First-principles data

At the collision theory for hard spheres 5 Å across level, the gas-phase ligand-exchange reaction WH₂(O)F₂ + AlH₃ → WH₃(O)F + AlH₂F (remark: not checked against measurements; no saddle was found, and the real rate may be far lower; the pair may be trapped as a complex) shows a log10 k_∞ at 100 °C (upper limit, k_∞ in cm³ molecule⁻¹ s⁻¹) of -9.4, a log10 k_∞ at 200 °C (upper limit, k_∞ in cm³ molecule⁻¹ s⁻¹) of -9.3, a log10 k_∞ at 300 °C (upper limit, k_∞ in cm³ molecule⁻¹ s⁻¹) of -9.3 and a log10 k_∞ at 400 °C (upper limit, k_∞ in cm³ molecule⁻¹ s⁻¹) of -9.2.
According to DFT (r2SCAN), Zn2SnO4 (P4122) with Zr on 6.25% of the Zn sites (1.5×10²¹ cm⁻³) (periodic array of neutral dopants, site beside 6 O, at the undoped r2SCAN lattice, site symmetry 2) (remark: not checked against measurements; another form is close in energy, and other methods may prefer it) has a Δc/c upon cell relaxation of 0.951 %, a strain normal to the c axis if the cell were allowed to relax of 0.916 %, a dopant-induced linear strain normalized to dopant density of 6.01 Å3 and a computed lattice-strain contribution to the doping-induced band gap change of -0.116 eV.